Calculated properties

Compound, Space group, Case, Theory, Density of states within about 0.2 eV of the Fermi energy [states/eV per atom]
monoclinic Pd₂Pt₂Al, "C2/m, No. 12", on the lattice of Ni2Pt2Al, vdW-DF-C09, 0.713